Calculated properties

We ran r²SCAN on Rb2ScNpO6 (Fm-3m) and found that its clamped-ion dielectric permittivity ε(∞) is 4.91, its minimum optical vibrational frequency is 124 cm-1, its highest zone-centre phonon wavenumber with the longitudinal-optical (LO) correction is 758 cm-1, its greatest of the three principal refractive indices is 2.21 and its max. principal BEC of Sc is 5.96 e. We ran r²SCAN on NaNO (P-1) and found that its clamped-ion dielectric permittivity ε(∞) is 2.58, its lowest optical phonon frequency at Γ is 79 cm-1 and its highest zone-centre phonon wavenumber with the longitudinal-optical (LO) correction is 1418 cm-1.